compound & system & method & remark & result \\
\hline
MoOF$_4$* → MoOF$_3$* + F* on Mo(110) & - & harmonic transition-state theory on optB88-vdW//rev-vdW-DF2 & the same calculation in rev-vdW-DF2 missed its lab check on barriers; it probably has a faster way to split & log10 of the forward rate constant in s⁻¹ (200 °C) 10.7; log10 of the forward rate constant in s⁻¹ (300 °C) 11.0; log10 of the forward rate constant in s⁻¹ (400 °C) 11.2; log10 of the backward rate constant in s⁻¹ (300 °C, per site at unit coverages) 5.1; log10 of the reaction probability per collision from the gas (300 °C) 0.0 \\
the reaction CHCHO* → C2H2* + O* on Rh(111) & - & harmonic transition-state theory on r2SCAN+rVV10//rev-vdW-DF2 & the same calculation in rev-vdW-DF2 missed its lab check on barriers; the slab's lower magnetic state isn't used & log10 of the forward rate constant in s⁻¹ (200 °C) -0.5; log10 of the forward rate constant in s⁻¹ (300 °C) 1.8; log10 of the forward rate constant in s⁻¹ (400 °C) 3.4; log10 of the backward rate constant in s⁻¹ (300 °C, per site at unit coverages) -1.7 \\
the reaction Ti(N(CH3)2)3(NH3)(Cp)* → Ti(N(CH3)2)3(Cp)* + NH3* on N/Ti-terminated TiN(100) & - & harmonic transition-state theory on rev-vdW-DF2 & this method missed its lab check on barriers; only an estimate, as no saddle converged & log10 of the forward rate constant in s⁻¹ (200 °C) 9.6; log10 of the forward rate constant in s⁻¹ (300 °C) 10.1; log10 of the forward rate constant in s⁻¹ (400 °C) 10.5; log10 of the backward rate constant in s⁻¹ (300 °C, per site at unit coverages) 6.2 \\
reaction Ni(tmeda)Cl2* → Ni(CH3N(CH3)CH2CHN(CH3)CH3)Cl2* + H* on Al/Ni-terminated NiAl(110) & tmeda: tetramethylethylenediamine & harmonic transition-state theory on r2SCAN+rVV10//rev-vdW-DF2 & the same calculation in rev-vdW-DF2 missed its lab check on barriers; may be bound too weakly, as this method favours another spin & log10 of the forward rate constant in s⁻¹ (200 °C) -8.6; log10 of the forward rate constant in s⁻¹ (300 °C) -4.8; log10 of the forward rate constant in s⁻¹ (400 °C) -2.1; log10 of the backward rate constant in s⁻¹ (300 °C, per site at unit coverages) -7.1; log10 of the reaction probability per collision from the gas (300 °C) -9.2 \\
MoF$_6$* dissociation to MoF$_5$* + F* over Si-precovered, Si-terminated tetragonal MoSi$_2$(112) (16.9 adatoms/nm²) & 1.24 nm² surface supercell & harmonic transition-state theory on RPBE//rev-vdW-DF2 & the layer rearranges into a lower form than its reference; the layer has a lower arrangement that the search missed; the surface itself rearranges; counts from the reactant's rearranged layer; only an estimate, as no saddle converged; further bonds break past the saddle & log10 of the forward rate constant in s⁻¹ (200 °C) 13.0; log10 of the forward rate constant in s⁻¹ (300 °C) 13.1; log10 of the forward rate constant in s⁻¹ (400 °C) 13.1 \\
elementary step CH$_2$C(CH$_2$)CHO* + O* → CH$_2$C(CH$_2$)CO* + OH* on Ru(10-11) & - & harmonic transition-state theory on rev-vdW-DF2 & this method missed its lab check on barriers & log10 of the forward rate constant in s⁻¹ (200 °C, per site at unit coverages) -1.7; log10 of the forward rate constant in s⁻¹ (300 °C, per site at unit coverages) 0.9; log10 of the forward rate constant in s⁻¹ (400 °C, per site at unit coverages) 2.8; log10 of the backward rate constant in s⁻¹ (300 °C, per site at unit coverages) 4.4 \\
the reaction CH3CH* → CH2CH* + H* on Al/Co-terminated CoAl(110) & - & harmonic transition-state theory on r2SCAN+rVV10//rev-vdW-DF2 & the same calculation in rev-vdW-DF2 missed its lab check on barriers; the slab's lower magnetic state isn't used & log10 of the forward rate constant in s⁻¹ (200 °C) 8.6; log10 of the forward rate constant in s⁻¹ (300 °C) 9.1; log10 of the forward rate constant in s⁻¹ (400 °C) 9.5; log10 of the backward rate constant in s⁻¹ (300 °C, per site at unit coverages) 5.0 \\
CH$_3$NCH* → CH$_3$NC* + H* on the Mo/N-terminated β-Mo$_2$N(001) surface & - & harmonic transition-state theory on rev-vdW-DF2 & this method missed its lab check on barriers & log10 of the forward rate constant in s⁻¹ (200 °C) 9.0; log10 of the forward rate constant in s⁻¹ (300 °C) 9.8; log10 of the forward rate constant in s⁻¹ (400 °C) 10.3; log10 of the backward rate constant in s⁻¹ (300 °C, per site at unit coverages) 8.0 \\
reaction NiO(Cp)* → Ni(Cp)* + O* on Ni(111) & - & harmonic transition-state theory on RPBE//rev-vdW-DF2 & - & log10 of the forward rate constant in s⁻¹ (200 °C) 13.0; log10 of the forward rate constant in s⁻¹ (300 °C) 13.1; log10 of the forward rate constant in s⁻¹ (400 °C) 13.1; log10 of the backward rate constant in s⁻¹ (300 °C, per site at unit coverages) 6.3 \\
Ni(PF$_3$)$_4$* → Ni(PF$_3$)$_3$* + PF$_3$* on Si-terminated NiSi$_2$(111) & - & harmonic transition-state theory on r2SCAN+rVV10//rev-vdW-DF2 & the same calculation in rev-vdW-DF2 missed its lab check on barriers; only an estimate, as no saddle converged & log10 of the forward rate constant in s⁻¹ (200 °C) -2.8; log10 of the forward rate constant in s⁻¹ (300 °C) 0.0; log10 of the forward rate constant in s⁻¹ (400 °C) 1.9; log10 of the backward rate constant in s⁻¹ (300 °C, per site at unit coverages) -1.1; log10 of the reaction probability per collision from the gas (300 °C) -13.0 \\
the reaction CH2NCHC* → CHNCHC* + H* on Co/Si-terminated CoSi(100) & - & harmonic transition-state theory on r2SCAN+rVV10//rev-vdW-DF2 & the same calculation in rev-vdW-DF2 missed its lab check on barriers; the slab's lower magnetic state isn't used & log10 of the forward rate constant in s⁻¹ (200 °C) 6.3; log10 of the forward rate constant in s⁻¹ (300 °C) 7.6; log10 of the forward rate constant in s⁻¹ (400 °C) 8.5; log10 of the backward rate constant in s⁻¹ (300 °C, per site at unit coverages) 7.6 \\
scission of chemisorbed SiClF into adsorbed SiF and adsorbed Cl on CsCl-type RuSi(110) with Ru/Si termination & - & harmonic transition-state theory on RPBE//rev-vdW-DF2 & - & log10 of the forward rate constant in s⁻¹ (200 °C) 4.6; log10 of the forward rate constant in s⁻¹ (300 °C) 6.0; log10 of the forward rate constant in s⁻¹ (400 °C) 7.0; log10 of the backward rate constant in s⁻¹ (300 °C, per site at unit coverages) 11.2 \\
HCHO* dissociation into HCO* and H* on the Si-terminated C49-TiSi$_2$(021) surface (a < c < b) & - & harmonic transition-state theory on rev-vdW-DF2 & this method missed its lab check on barriers; the surface itself rearranges & log10 of the forward rate constant in s⁻¹ (200 °C) 3.2; log10 of the forward rate constant in s⁻¹ (300 °C) 5.0; log10 of the forward rate constant in s⁻¹ (400 °C) 6.2 \\
Co(CH$_3$CH(CH$_3$)NC(CH$_2$)NCH(CH$_3$)CH$_3$)* → Co* + CH$_3$CH(CH$_3$)NC(CH$_2$)NCH(CH$_3$)CH$_3$* on the Si-terminated CoSi$_2$(111) surface & - & harmonic transition-state theory on optB88-vdW//rev-vdW-DF2 & the same calculation in rev-vdW-DF2 missed its lab check on barriers; the saddle has no imaginary mode on a rigid slab; DFT didn't follow the whole path; the saddle is mainly another motion than the bond's breaking & log10 of the forward rate constant in s⁻¹ (200 °C) 1.3; log10 of the forward rate constant in s⁻¹ (300 °C) 3.4; log10 of the forward rate constant in s⁻¹ (400 °C) 4.8; log10 of the backward rate constant in s⁻¹ (300 °C, per site at unit coverages) 1.5 \\
hydrogen transfer from adsorbed SiH$_3$Br to the Si-terminated TiSi(210) surface (b < c < a setting) to form adsorbed SiH$_2$Br & - & harmonic transition-state theory on r2SCAN+rVV10//rev-vdW-DF2 & the same calculation in rev-vdW-DF2 missed its lab check on barriers; it probably has a faster way to split & log10 of the forward rate constant in s⁻¹ (200 °C) 11.4; log10 of the forward rate constant in s⁻¹ (300 °C) 11.8; log10 of the forward rate constant in s⁻¹ (400 °C) 12.0; log10 of the backward rate constant in s⁻¹ (300 °C, per site at unit coverages) 11.7; log10 of the reaction probability per collision from the gas (300 °C) 0.0 \\
SiF$_2$N(CH$_3$)$_2$* → N(CH$_3$)$_2$* + SiF$_2$* on Si-terminated RhSi(011) (MnP-type, b < a < c) & - & harmonic transition-state theory on optB88-vdW//rev-vdW-DF2 & the same calculation in rev-vdW-DF2 missed its lab check on barriers & log10 of the forward rate constant in s⁻¹ (200 °C) 8.2; log10 of the forward rate constant in s⁻¹ (300 °C) 9.1; log10 of the forward rate constant in s⁻¹ (400 °C) 9.7; log10 of the backward rate constant in s⁻¹ (300 °C, per site at unit coverages) 10.6 \\
scission of CH$_3$CH(CH$_3$)O* into CH$_3$C(CH$_3$)O* and H* on γ-TiAl(110) terminated by Al & - & harmonic transition-state theory on r2SCAN+rVV10//rev-vdW-DF2 & the same calculation in rev-vdW-DF2 missed its lab check on barriers; the slab's lower magnetic state isn't used & log10 of the forward rate constant in s⁻¹ (200 °C) -3.9; log10 of the forward rate constant in s⁻¹ (300 °C) -1.1; log10 of the forward rate constant in s⁻¹ (400 °C) 0.9; log10 of the backward rate constant in s⁻¹ (300 °C, per site at unit coverages) -0.1 \\
reaction Ti(CH3)2Cp2* → Ti(cyclo[CCHCHCHCH])(CH3)2(Cp)* + H* on Al-terminated Al3Ti(110) precovered with 2.7 CH3CH(CH2)CH3 per nm² & 1.87 nm² surface supercell & harmonic transition-state theory on optB88-vdW//rev-vdW-DF2 & the same calculation in rev-vdW-DF2 missed its lab check on clean surfaces' barriers; the program warned about an electronic state; an adsorbed state may be short-lived; it may split as it lands; the barrier may be too high, as the path starts above the reactants' lowest state; may be too fast, as any rise to the separated fragments isn't counted & log10 of the forward rate constant in s⁻¹ (200 °C) -4.9; log10 of the forward rate constant in s⁻¹ (300 °C) -1.9; log10 of the forward rate constant in s⁻¹ (400 °C) 0.2 \\
CH$_3$C(C)CH$_3$* → CH$_3$C(C)CH$_2$* + H* on W(110) & - & harmonic transition-state theory on RPBE//rev-vdW-DF2 & - & log10 of the forward rate constant in s⁻¹ (200 °C) 7.1; log10 of the forward rate constant in s⁻¹ (300 °C) 8.0; log10 of the forward rate constant in s⁻¹ (400 °C) 8.7; log10 of the backward rate constant in s⁻¹ (300 °C, per site at unit coverages) 3.1 \\
the reaction CH3CO* → CH3* + CO* on Pt(111) & - & harmonic transition-state theory on RPBE//rev-vdW-DF2 & - & log10 of the forward rate constant in s⁻¹ (200 °C) -0.5; log10 of the forward rate constant in s⁻¹ (300 °C) 1.9; log10 of the forward rate constant in s⁻¹ (400 °C) 3.6; log10 of the backward rate constant in s⁻¹ (300 °C, per site at unit coverages) -4.3 \\
dissociation of adsorbed CH$_3$C(CH$_3$)NCCH$_3$ into CH$_3$C(CH$_2$)NCCH$_3$* and H* on Al-terminated θ-CuAl$_2$(001) & - & harmonic transition-state theory on r2SCAN+rVV10//rev-vdW-DF2 & the same calculation in rev-vdW-DF2 missed its lab check on barriers & log10 of the forward rate constant in s⁻¹ (200 °C) 1.6; log10 of the forward rate constant in s⁻¹ (300 °C) 3.5; log10 of the forward rate constant in s⁻¹ (400 °C) 4.9; log10 of the backward rate constant in s⁻¹ (300 °C, per site at unit coverages) 5.0 \\
the reaction AlH(CH3)2Br* → AlH(CH3)Br* + CH3* on Al/Sc-terminated Al3Sc(111) & - & harmonic transition-state theory on rev-vdW-DF2 & this method missed its lab check on barriers; only an estimate, as no saddle converged; further bonds break past the saddle & log10 of the forward rate constant in s⁻¹ (200 °C) 1.9; log10 of the forward rate constant in s⁻¹ (300 °C) 3.7; log10 of the forward rate constant in s⁻¹ (400 °C) 4.9; log10 of the backward rate constant in s⁻¹ (300 °C, per site at unit coverages) 3.8 \\
reaction Ir(acac)(CO)2* → Ir(acac)(CO)* + CO* on Ir(111) & acac: acetylacetonate & harmonic transition-state theory on optB88-vdW//rev-vdW-DF2 & the same calculation in rev-vdW-DF2 missed its lab check on barriers & log10 of the forward rate constant in s⁻¹ (200 °C) 7.3; log10 of the forward rate constant in s⁻¹ (300 °C) 8.1; log10 of the forward rate constant in s⁻¹ (400 °C) 8.6; log10 of the backward rate constant in s⁻¹ (300 °C, per site at unit coverages) 6.8; log10 of the reaction probability per collision from the gas (300 °C) 0.0 \\
the reaction SiN(CH3)2* → N(CH3)2* + Si* on Si-terminated IrSi(011) (axes b < a < c) & - & harmonic transition-state theory on r2SCAN+rVV10//rev-vdW-DF2 & the same calculation in rev-vdW-DF2 missed its lab check on barriers & log10 of the forward rate constant in s⁻¹ (200 °C) 10.9; log10 of the forward rate constant in s⁻¹ (300 °C) 11.3; log10 of the forward rate constant in s⁻¹ (400 °C) 11.6; log10 of the backward rate constant in s⁻¹ (300 °C, per site at unit coverages) 10.4 \\